DFT results

Compound & Case & Method & Remark & Mean reaction energy (from zero up to this coverage) [eV] \\
\hline
Br-covered Al(111) at a coverage of 1.2 Br atoms/nm², starting from the clean surface & reaction HBr(g) → Br(surface) + 1/2 H2(g), 0.83 nm² cell & rev-vdW-DF2//r²SCAN+rVV10 & r2SCAN+rVV10 missed its lab check & -1.36 \\
N-covered Cu(111) at a coverage of 6.1 N atoms/nm², starting from the clean surface & reaction N(g) → N(surface), 0.66 nm² cell & r²SCAN+rVV10 & this method missed its lab check; a rebuilt layer, which a real surface needn't reach & -3.78 \\